tetragonal Ag₃Cl₇Na₄ in #139; r2SCAN+rVV10; density ρ 3.71 g cm⁻³; E_compound − E_competing phases 4 meV per atom; cohesion energy 3.17 eV per atom